Calculated properties

formula, space group, case, functional, result
Zn2Si, I41/amd, on the lattice of Zn2Ge, PBE, density of states within about 0.2 eV of the Fermi level 0.389 states/eV per atom
α-titanium, P6_3/mmc, +1% biaxial strain in the (0001) plane, PBEsol, "density of states within about 0.2 eV of the Fermi level 1.061 states/eV per atom; mean Fermi velocity 2.758 10⁵ m/s; energy relative to the unstrained cell 0.934 meV/atom; mean in-plane stress, positive in tension 2.010 GPa"